Simulation summary

InAlWO6 (P-31c) | DFT-PBEsol | effective mass of electrons: 0.94 m_e